Computed values

RPBE predicts that Lu3Pt5Al6 (Immm) (compare: mixture) has a volume in RPBE of 17.89 Å³ per atom and a formation energy in RPBE of -1.082 eV per atom.